Computed values

Crystal, Space group, Theory, Formation energy [eV/atom]
NaRuO4 (sodium ruthenium oxide), "I41/a, #88", r2SCAN+rVV10, -1.19
intermetallic K4In14Bi9, "R3m, #160", r2SCAN+rVV10, -0.18